- tetragonal V₃CrO₁₀ (P-4m2): r2SCAN+U+rVV10 E_f -2.1 eV/atom
- tetragonal SnNb₁₄Ta (P4/mmm): DFT (r2SCAN) E_f 0.0 eV/atom
- tetragonal Bi₂CuPt₇Sb₂ (I4/mmm): DFT (r2SCAN) E_f -0.3 eV/atom
- Au2InAl3 (P-4m2): DFT (r2SCAN) E_f -0.4 eV/atom
- monoclinic ReEuN₃ (C2/c): DFT (r2SCAN) E_f -0.7 eV/atom
- tetragonal SnTiHf (P4/nmm): DFT (r2SCAN) E_f -0.4 eV/atom
- C15H17N5O (P-1): r2SCAN+rVV10 E_f -0.1 eV/atom
- cubic Al₂FeCr (Fm-3m): DFT (r2SCAN) E_f -0.2 eV/atom
- tetragonal CuScP₂ (P4/nmm): DFT (r2SCAN) E_f -0.9 eV/atom
- cubic Hg₂Mg₂SF₆ (Fd-3m): DFT (r2SCAN) E_f -2.6 eV/atom
- monoclinic Pt₄NiMo (P2/c): DFT (r2SCAN) E_f -0.2 eV/atom
- monoclinic Sn₂AuCa₂ (C2/m): DFT (r2SCAN) E_f -0.8 eV/atom
- Mo₆LuSe₈ Chevrel phase: DFT (r2SCAN) E_f -0.8 eV/atom
- HgZrF5 (P21/c): DFT (r2SCAN) E_f -3.3 eV/atom
- orthorhombic Au₂PdMg₅ (Pbam): DFT (r2SCAN) E_f -0.5 eV/atom
- triclinic SnPbTl₂F₆ (P1): DFT (r2SCAN) E_f -2.2 eV/atom
- rhombohedral MgAg₂SrCl₆ (R3): r2SCAN+rVV10 E_f -1.8 eV/atom
- orthorhombic SnBa₂S₄ (Ama2): r2SCAN+rVV10 E_f -1.7 eV/atom
- trigonal SnBaGe (P3m1): DFT (r2SCAN) E_f -0.7 eV/atom
- monoclinic AgRh₅Ba₁₂ (C2/m): r2SCAN+rVV10 E_f -0.2 eV/atom
- cubic MnNa₆Br₈ (Fm-3m): r2SCAN+U+rVV10 E_f -1.7 eV/atom
- orthorhombic AgSeO₄ (Pnma): DFT (r2SCAN) E_f -0.5 eV/atom
- orthorhombic PaCuPb₂S₅ (Cmc2₁): DFT (r2SCAN) E_f -1.1 eV/atom
- orthorhombic Al₂₂Mo₅ (Fdd2): DFT (r2SCAN) E_f -0.3 eV/atom